Crystal  System  Method  Remark  Activation energy from the adsorbed state [eV]
TiN(111) + 1 ML O (next-layer N sites) + 1/3 ML H (on O)  reaction O-H* + Ru(PhEt)(Et-chd) → O-Ru(PhEt)(Et-chd·H)* (Ru(PhEt)(Et-chd) = (1-ethyl-1,4-cyclohexadiene)(ethylbenzene)ruthenium), 0.93 nm² cell  RPBE//r²SCAN+rVV10  r2SCAN+rVV10 missed its lab check on barriers; a higher saddle may lie on the way; crowded by its periodic images  1.79